Calculated properties

According to MACE-MPA-0 (machine-learned potential), CuCo2 [P-6m2] has a second-order elastic constant C44 of 55.45 GPa, a VRH Poisson's ratio of 0.315, a polycrystalline longitudinal elastic wave velocity v_l of 5.443 km/s, a transverse wave speed c_T in a polycrystalline solid of 2.829 km/s and a Debye temperature Θ_D from the average sound velocity of 420.1 K.